Simulation summary

r²SCAN+rVV10 run on TiN (100), bare, reaction LaCp3 → C15H14La* + H* (by C-H scission, with the H going to the surface's N; LaCp3 = tris(cyclopentadienyl)lanthanum), 1.16 nm² of surface per supercell (remark: this method missed its lab check on barriers) finished: activation barrier (from the adsorbed state) = 0.80 eV, transition-state energy (relative to the separated reactants) = -0.50 eV
transition-state theory on ωB97M-V//r²SCAN+rVV10 run on OH-terminated amorphous HfO2 (6.7 OH nm⁻²), reaction O-H* + Hf(NMe2)4 → O-Hf(NMe2)3* + HNMe2 (Hf(NMe2)4 = tetrakis(dimethylamido)hafnium) at a full inhibitor layer of benzotriazole (bound by benzotriazole + OH* → C6H4N3* + H2O; 4.2 per nm²), 10 Pa gas pressure, 1.19 nm² cell (remark: not checked against measurements; a higher saddle may lie on the way; a surface atom is drawn up, over an unknown barrier; an unconfirmed saddle; one patch of a glass that a learned potential made; with estimated vibrations) finished: log10 of the rate constant of the reaction from the adsorbed state in s⁻¹ (250 °C) = -23.7